Simulation summary

When [Te(HO2)2(OH)2(H2O)] in water (distorted square pyramidal, singlet, ligand bound by 2 O, protonated at O ×2; ligand, in any protonation state: peroxide) is calculated with ωB97M-V/SMD//B3LYP-D4 with no outer waters, the Te IAO atomic charge is 2.08 e, the avg. IAO charge on a bound HO2 ligand is -0.59 e, the IAO group charge averaged over the hydroxide ligands is -0.47 e, the net charge on the water ligand from IAO population analysis is 0.05 e and the IAO charge on the most positive H is 0.422 e.

When the TeO2F2²⁻ ion in water solution (sawhorse structure, 2S + 1 = 1) is calculated with ωB97M-V/SMD//B3LYP-D4 with no outer waters, the Te IAO atomic charge is 1.99 e, the average IAO charge per F ligand is -0.77 e and the average oxo ligand charge (IAO) is -1.23 e.